DFT results

optB88-vdW//rev-vdW-DF2 run on adlayer of atomic Al on Al/Cu-terminated η2-CuAl(001) (axes b < c < a), 1.23 nm² cell (remark: not checked against measurements) finished: average formation energy per adsorbate with respect to solid Al, 12.2 adsorbates/nm² = -0.04 eV, average formation energy per adsorbate with respect to solid Al, 14.6 adsorbates/nm² = -0.02 eV, average formation energy per adsorbate with respect to solid Al, 17.0 adsorbates/nm² = 0.01 eV
rev-vdW-DF2 run on layer of adsorbed C5H7O2 on an Ir(100) slab, 1.86 nm² cell, acac: acetylacetonate (remark: not checked against measurements) finished: average formation energy ΔE_form per adsorbed species at 0.5 adsorbates/nm², with gaseous CH4, H2O and H2 as references = 3.56 eV, average formation energy ΔE_form per adsorbed species at 1.1 adsorbates/nm², with gaseous CH4, H2O and H2 as references = 3.50 eV, average formation energy ΔE_form per adsorbed species at 1.6 adsorbates/nm², with gaseous CH4, H2O and H2 as references = 3.50 eV, average formation energy ΔE_form per adsorbed species at 2.1 adsorbates/nm², with gaseous CH4, H2O and H2 as references = 3.65 eV, average formation energy ΔE_form per adsorbed species at 2.7 adsorbates/nm², with gaseous CH4, H2O and H2 as references = 3.72 eV, average formation energy ΔE_form per adsorbed species at 3.2 adsorbates/nm², with gaseous CH4, H2O and H2 as references = 4.12 eV